Computed values

Compound	Space group	System	Functional	Remark	Result
Cd3Zn2S5	Imm2	neutral Cd interstitial, 30-atom cell	PBEsol	-	calculated widest gap near the Fermi level 0.777 eV; calculated gap between filled and empty levels 0.460 eV
SrBi2S4	#63	-	HSE06	-	calculated widest gap near the Fermi level 1.576 eV; calculated gap between filled and empty levels 1.576 eV
Cu2Al2SSe3	#5	-	SevenNet-l3i5 (machine-learned potential)	-	energy of formation -0.68 eV per atom
PdPtSe4	#14	-	PBEsol	doubtful: the cell and its end members may not have kept one structure	energy of mixing from PdSe2 and PtSe2 in the Pbca structure -0.248 meV/atom
FePt2Au	-	(11-20) film, about 8 Å thick, with Li for the outermost Au	HSE06	-	calculated band gap 0.00 eV
HfAgZn	#129	V_Hf×, calculated in a cell of 24 atoms	PBEsol	-	density of states within about 0.4 eV of the Fermi level 0.535 states/eV per atom
Nd2CN2O2	P-3m1	-	r2SCAN	-	calculated band gap 1.79 eV
RbSnCl3	#11	(001) surface plane, film 7.8 angstroms in thickness	LDA	-	ionization potential 5.62 eV
In6N2P3As	#156	C_N (site 2 of 2), sublattice concentration 1/8	HSE06	-	calculated gap between filled and empty levels 0.000 eV
TaNi5	#12	(100) surface plane, film 7.6 angstroms in thickness	PBEsol	-	density of states within about 0.2 eV of the Fermi level 1.212 states/eV per atom
Sc4CSe3	#139	-	PBEsol	-	elastic Debye temperature 443.0 K
RhPt3	#123	(110) surface plane, film 7.8 angstroms in thickness	r2SCAN	-	surface energy 2.16 J/m²
CdPbO3	#148	P_O, sublattice concentration 1/18	optB88-vdW	-	net spin moment of the cell 1.045 μB; largest spin moment on one atom 0.694 μB
Mg5In	#155	(10-10) surface plane, film 4.7 angstroms in thickness	HSE06	-	work function 3.71 eV
SrMg2Zn2O5	#12	-	r2SCAN	-	energy of formation -2.35 eV per atom
PtCu8	#139	-	TM	-	density of states within about 0.4 eV of the Fermi level 0.310 states/eV per atom